Formula & Symmetry & Method & Remark & Mixing energy relative to MgGa2Se3Te and MgGa2S3Te in the P1 structure [meV atom⁻¹] \\
\hline
MgGa2SeS2Te & P1 & PBEsol+D3(BJ) & doubtful: it includes the strain energy of another functional's geometry & 0.095 \\